DFT results

* Ni1 Si4 Ti1 (#38): LAK (remark: doubtful: the average over energy may be far from the value at the Fermi level itself, and can even change the other way) density of states within about 0.2 eV of the Fermi level 0.503 states/eV per atom
* Ti4CrMoN6 (C2/m): hybrid DFT (HSE06) net moment 0.22 μB per atom
* IrPtGe2 (Pmc21): DFT (PBE) density of states within about 0.2 eV of the Fermi level 0.166 states/eV per atom
* Au2 In3 Pd1 (#65): DFT (PBEsol) (remark: doubtful) density of states within about 0.4 eV of the Fermi level 0.369 states/eV per atom